Calculated properties

According to r2SCAN, tetragonal Ti2Co5Cu [I4/mmm] (remark: doubtful: the cell and its end members may not have kept one structure) has an alloy formation enthalpy from the Pm-3m parent compounds TiCu3 and TiCo3 of -19.55 meV per atom.